Cu2MgSnS4 [I-42m] (temperature: 300, grain: 20) was studied in Boltzmann equation in PET-MAD, on a structure that the potential relaxed and DFT didn't, where its κ_l,avg (grain size 20 nm, 300 K, MLIP-BTE) equals 1.22 W/m·K.
cubic lutetium stannate [Fd-3m] (temperature: 300, grain: 20) was studied in Boltzmann equation in PET-MAD, on a structure that the potential relaxed and DFT didn't, where its κ_l,avg (grain size 20 nm, 300 K, MLIP-BTE) equals 1.85 W/m·K.